MACE-MPA-0 (machine-learned potential) predicts that Ba2GeSe2S2 (space group P2_1/m) has a highest Γ-point phonon frequency of the simulation cell of 343.2 cm-1.